{"compound": "monoclinic SnMnS₂", "space_group": "C2/c, No. 15", "method": "r2SCAN+rVV10", "calculated direct gap E_g^dir [eV]": 0.96}
{"compound": "orthorhombic Mn₂Li₂GeO₅", "space_group": "Pnma, No. 62", "method": "hybrid DFT (HSE06)", "calculated direct gap E_g^dir [eV]": 2.49}
{"compound": "monoclinic InBe₂Si₂N₅", "space_group": "C2, No. 5", "method": "DFT (r2SCAN)", "calculated direct gap E_g^dir [eV]": 4.16}
{"compound": "cubic RhScLiSb", "space_group": "F4̄3m, No. 216", "method": "hybrid DFT (HSE06)", "calculated direct gap E_g^dir [eV]": 1.48}
{"compound": "SrSbS2F", "space_group": "Pnma", "method": "HSE06+D3", "calculated direct gap E_g^dir [eV]": 0.73, "density [g cm⁻³]": 4.70, "energy above the lowest-energy combination of other phases [meV atom⁻¹]": 7}
{"compound": "rhombohedral Zn₄CdTe₅", "space_group": "R3m, No. 160", "method": "HSE06+D3", "calculated direct gap E_g^dir [eV]": 2.02, "density [g cm⁻³]": 5.85, "energy above the lowest-energy combination of other phases [meV atom⁻¹]": 12}
{"compound": "GeSiSe4", "space_group": "I222", "method": "r2SCAN+rVV10", "calculated direct gap E_g^dir [eV]": 1.61}
{"compound": "tetragonal ZrKCs₂SF₅", "space_group": "I4mm, No. 107", "method": "hybrid DFT (HSE06)", "calculated direct gap E_g^dir [eV]": 4.80, "calculated E_g^SOC [eV]": 4.79}
{"compound": "monoclinic WZn₂O₅", "space_group": "Pc, No. 7", "method": "DFT (r2SCAN)", "calculated direct gap E_g^dir [eV]": 3.34}
{"compound": "tetragonal MnLi₂S₂", "space_group": "I4/mmm, No. 139", "method": "hybrid DFT (HSE06)", "calculated direct gap E_g^dir [eV]": 2.98}
{"compound": "CsInI4", "space_group": "P21/c", "method": "HSEsol", "calculated direct gap E_g^dir [eV]": 3.19, "density [g cm⁻³]": 4.48, "energy above the lowest-energy combination of other phases [meV atom⁻¹]": -30}
{"compound": "CaMgFe2O5", "space_group": "Cmcm", "method": "r2SCAN+U", "calculated direct gap E_g^dir [eV]": 2.15}